DFT results

Formula  Symmetry  Method  Bulk modulus [GPa]
NbMoCr<sub>2</sub>N<sub>2</sub>  P4mm  PET-OMat-S (machine-learned potential)  291